When the N-N pair (N_O–N_O) in cubic yttrium(III) oxide (charge -1, spin 1/2, about C2 symmetry, nucleus: Y with 5 O at 2.24 to 2.37 Å and 1 N at 2.28 Å, 2.28 Å from the atom with the most spin, mean of 2 alike) is calculated with DD-PBE0 on HSE06 geometries (remark: this charge is never the stable one; the isotropic part lacks core polarization), the A_iso(⁸⁹Y) is 4.14 MHz and the ⁸⁹Y dipolar hyperfine coupling constant T (A∥ = A_iso + 2T) is -0.30 MHz.